## In2GaAlO6 in Cm, -1.2% [100] uniaxial strain
DFT-PBE results
maximum distance from In to its first-shell neighbors: 2.364 Å
average transverse strain: 0.416 %

## PtNi3 in C2/m, -1% [010] uniaxial strain
DFT-PBE results
cell length a: 8.580 Å
b-axis length: 2.621 Å
c: 8.873 Å
ρ: 12.61 g/cc
average nearest-neighbor distance ⟨dNN⟩: 2.488 Å
shortest bond length from Ni to its first coordination sphere: 2.442 Å

## Hf2ZrNbO8 in Pmm2
DFT (LDA) results
calculated E_gap: 0.00 eV

## K2SbNbO6 in P4/mmm
SevenNet-0 (machine-learned potential) results
V/N: 13.3 Å3/atom

## Er3Cr4Ge4 in Immm
DFT-PBE results
V/N: 18.4 Å3/atom

## Ti3VC2N2 in Cm
GFN1-xTB (tight binding) results
remark: without LO-TO splitting
maximum zone-center phonon frequency (no LO-TO splitting): 614 cm-1

## HfSi3C4 in P3m1, 1.5 GPa
GFN1-xTB (tight binding) results
V/N: 12.4 Å3/atom

## ScTaV2Re2 in Imm2, 12 GPa
DFT-PBEsol results
maximum distance from Re to its first-shell neighbors: 2.544 Å
volumetric change: -4.650 %

## TiMoTe4, sheet, +2% uniaxial strain along the shortest lattice vector, other dimensions fixed
rev-vdW-DF2 results
electronic DOS in a window of about ±0.2 eV centered on the Fermi energy: 0.747 states/eV per atom

## Na4SiCO6 in C2
WC results
remark: doubtful
reciprocal of the direction-averaged inverse hole effective mass: 5.138 m_e

## ZrSnS2Se2 in Pm
MACE-MPA-0 (machine-learned potential) results
remark: doubtful: it includes the strain energy of another functional's geometry
E_f: -0.84 eV/atom

## IrPt5GeSi5 in Pm
DFT-PBE results
ρ: 12.81 g/cc
average nearest-neighbor distance ⟨dNN⟩: 2.452 Å
cell length a: 6.098 Å
b-axis length: 3.435 Å
c: 8.548 Å
β (conventional cell): 91.61 °

## cubic ZnS, under biaxial strain of +1% in the (111) plane
hybrid DFT (HSE06) results
calculated minimum direct band gap: 2.807 eV
observed: ZnS (sphalerite, F-43m): band gap 3.8 eV (p-type)

## Cd2SbBr in P3m1, 8 GPa
DFT (LDA) results
V/N: 23.6 Å3/atom

## TiGeSi in C2/c, +1% [001] uniaxial strain
DFT-PBE results
calculated E_gap: 0.00 eV

## Ge3N2O3 in Cmc2_1
SCAN results
reciprocal of the direction-averaged inverse hole effective mass: 1.012 m_e

## beta-Si3N4, +2.25% [0001] uniaxial strain
HSE06@PBE results
calculated E_gap: 5.22 eV
observed: unstrained Si3N4 (amorphous): band gap 5.0 eV (298 K)

## zinc-blende BeSe in F-43m, +1% uniaxial strain along [110]
PET-OMAD-S (machine-learned potential) results
elastic strain energy: 0.623 meV per atom
uniaxial normal stress (compression negative): 1.227 GPa

## thortveitite-type Sc2Si2O7
DFT (r2SCAN) results
remark: doubtful: it includes the strain energy of another functional's geometry
E_f: -3.47 eV/atom

## AgNi in P4/mmm, +1.2% uniaxial strain along [001]
DFT-PBEsol results
average transverse strain: -0.481 %

## TaVNb2S10 in Cm
DFT-PBEsol results
average distance from the S site to its first coordination shell: 2.375 Å

## Na2LiF3 in P-3m1, (0001) in-plane biaxial strain of +2%, no out-of-plane cell relaxation
RPBE results
calculated E_gap: 6.28 eV

## ZrTi3O8 in Cm
DFT-PBE results
cell length a: 12.59 Å
b-axis length: 3.828 Å
c: 6.737 Å
ρ: 3.882 g/cc
average nearest-neighbor distance ⟨dNN⟩: 1.892 Å
β (conventional cell): 107.0 °

## NiV2 in Fm-3m
LAK results
electronic DOS in a window of about ±0.2 eV centered on the Fermi energy: 1.825 states/eV per atom

## Mg3S2Se in I4/mmm
PET-OMat-S (machine-learned potential) results
V/N: 18.9 Å3/atom

## wurtzite BeS
GW (G0W0 from PBEsol) results
calculated minimum direct band gap: 6.604 eV

## TiSiC2 in P63mc
DFT-PBE results
bulk modulus B: 179 GPa

## Os2Si3 in Pbcn, +3% biaxial strain in the (001) plane
DFT-PBEsol results
reciprocal of the direction-averaged inverse hole effective mass: 0.740 m_e
elastic strain energy: 35.11 meV per atom
mean in-plane stress (negative in compression): 12.91 GPa

## BaCd2Sb2 in P-3m1
DFT-PBE results
V/N: 33.5 Å3/atom

## HfZr2CN2 in C2, +3.6% uniaxial strain along [010]
PET-OMat-S (machine-learned potential) results
V/N: 12.5 Å3/atom

## PbSi3C3Sn in P3m1, +0.8% biaxial strain in the (0001) plane
r²SCAN+rVV10 results
lattice strain Δd/d0 of the (0001) planes: -0.096 %

## Bi2Se2Te, sheet, -2% biaxial strain in its plane
DFT (LDA) results
calculated E_gap: 1.25 eV